Calculated properties

Formula  Space group  Method  Density of states within about 0.2 eV of the Fermi level [states/eV per atom]
tetragonal Sr2Cu  I4/mcm  HSE06  0.699